Compound  Space group  Case  Method  aa component of the lattice thermal conductivity tensor at 300 K (phonon Boltzmann equation, ML interatomic potential) [W/m·K]  b-axis lattice thermal conductivity at 300 K (machine-learned interatomic potential, phonon BTE) [W/m·K]  Lattice thermal conductivity along the c axis at 300 K (BTE, MLIP) [W/m·K]  κl,avg (grain size 20 nm, 300 K, MLIP-BTE) [W/m·K]
Ac3Al4LaO12  P4/mmm  temperature: 300, grain: 20  Boltzmann equation in PET-MAD, on a structure that the potential relaxed and DFT didn't  11.22  11.22  12.89  5.78